fluorite-type SnO2 in Fm-3m; SevenNet-l3i5 (machine-learned potential); energy relative to the Cc structure -108.9 meV/atom